| Crystal | Functional | avg. Bader vol. (Li) [Å^3] | avg. Bader vol. (Mg) [Å^3] | avg. Bader vol. (N) [Å^3] |
|---|---|---|---|---|
| orthorhombic lithium magnesium nitride | r2SCAN | 3.0 | 5.3 | 22.6 |